{"formula": "WMoTiC₃", "sg": "P6̄", "xc": "r2SCAN", "atomic volume [A^3/atom]": 10.5}
{"formula": "In₄AlP₂As₃", "sg": "R3m", "xc": "PBEsol", "atomic volume [A^3/atom]": 25.9}
{"formula": "ordered Ge₀.₇₅Sn₀.₂₅O₂", "sg": "P2/m", "xc": "rigid-ion Morse (force field)", "atomic volume [A^3/atom]": 10.0}
{"formula": "TbNbSi", "sg": "P4/nmm", "xc": "PBEsol", "atomic volume [A^3/atom]": 20.0}
{"formula": "MgSnSe₂", "sg": "R3̄m", "xc": "MS-B86bl", "atomic volume [A^3/atom]": 24.5}
{"formula": "Ti₂GaN", "sg": "R3̄m", "case": "at 20 GPa", "xc": "HSE06", "atomic volume [A^3/atom]": 11.6}
{"formula": "K2H2SSe", "sg": "Pm", "xc": "r2SCAN", "atomic volume [A^3/atom]": 24.5}
{"formula": "ordered Zr₄Al₀.₅Ga₀.₅", "sg": "P4/m", "xc": "TM", "atomic volume [A^3/atom]": 21.1}
{"formula": "ordered Zr₀.₅Ti₀.₅Te₂", "sg": "C2/m", "case": "+1.2% uniaxial strain along [100]", "xc": "HSE06+D3(BJ)", "atomic volume [A^3/atom]": 26.4}
{"formula": "Sc₃ZnAl₂", "sg": "P4/mmm", "case": "-3% biaxial strain in the (110) plane", "xc": "HSE06", "atomic volume [A^3/atom]": 18.1}
{"formula": "MgZr₂Rh", "sg": "P4mm", "case": "at 6 GPa", "xc": "HISS", "atomic volume [A^3/atom]": 18.5}
{"formula": "Ti6Nb2PdPt3", "sg": "I4mm", "xc": "r2SCAN", "atomic volume [A^3/atom]": 16.1}
{"formula": "Mg6Hf2ZrIn3", "sg": "C2/m", "xc": "PBEsol", "atomic volume [A^3/atom]": 20.7}
{"formula": "MgGa2SeSTe2", "sg": "P1", "xc": "r2SCAN+SOC", "atomic volume [A^3/atom]": 28.2}
{"formula": "RuCoNiAl3", "sg": "P4mm", "case": "-1% biaxial strain in the (001) plane", "xc": "PET-OMat-S (machine-learned potential)", "atomic volume [A^3/atom]": 12.3}
{"formula": "La2ZnIn", "sg": "Pmm2", "xc": "PET-MAD-S 1.6 (machine-learned potential)", "atomic volume [A^3/atom]": 28.0}
{"formula": "pyrochlore Lu₂Ti₂O₇", "case": "at 1.5 GPa", "xc": "PBEsol", "atomic volume [A^3/atom]": 11.2}
{"formula": "Ti₂PdAu₃", "sg": "P4mm", "xc": "MACE-MPA-0 (machine-learned potential)", "atomic volume [A^3/atom]": 16.9}
{"formula": "TiHfS₃Se", "sg": "P3m1", "xc": "rVV10", "atomic volume [A^3/atom]": 22.0}
{"formula": "Hf4W", "sg": "I4/m", "xc": "HSE06", "atomic volume [A^3/atom]": 21.4}
{"formula": "Zr₂W₂C₃", "sg": "Imm2", "xc": "r2SCAN+D3(BJ)-ATM+SOC", "atomic volume [A^3/atom]": 12.8}
{"formula": "MnPt₅", "sg": "P2/m", "xc": "MACE-MPA-0 (machine-learned potential)", "atomic volume [A^3/atom]": 15.3}
{"formula": "Ta₂AuZn", "sg": "Cmm2", "xc": "optB88-vdW", "atomic volume [A^3/atom]": 17.1}
{"formula": "Te₂SbAsI₂", "sg": "Pm", "xc": "rVV10", "atomic volume [A^3/atom]": 35.8}
{"formula": "Cd₅HgSe₆", "sg": "P3m1", "xc": "Stillinger-Weber (force field)", "atomic volume [A^3/atom]": 27.8}
{"formula": "ordered Mg₀.₅Cd₀.₅S", "sg": "P4̄m2", "xc": "vdW-DF-cx", "atomic volume [A^3/atom]": 23.8}
{"formula": "BaSrS₂O₈", "sg": "R3̄", "case": "at 10 GPa", "xc": "PBEsol", "atomic volume [A^3/atom]": 12.4}
{"formula": "ordered ScGa₀.₅Al₀.₅", "sg": "Fm3̄m", "xc": "MACE-MPA-0 (machine-learned potential)", "atomic volume [A^3/atom]": 19.4}
{"formula": "ordered Si₀.₅Ge₀.₅", "sg": "P3̄m1", "case": "+1.5% biaxial strain in the (0001) plane", "xc": "PET-OMat-S (machine-learned potential)", "atomic volume [A^3/atom]": 22.5}
{"formula": "ordered In₀.₇₅Al₀.₂₅P", "sg": "R3m", "xc": "r2SCAN", "atomic volume [A^3/atom]": 24.4}
{"formula": "Zr₃PdAu₅Al₃", "sg": "Imm2", "xc": "r2SCAN", "atomic volume [A^3/atom]": 17.8}
{"formula": "Mg4Sc4ZnNi", "sg": "Cmmm", "xc": "HSE06", "atomic volume [A^3/atom]": 20.9}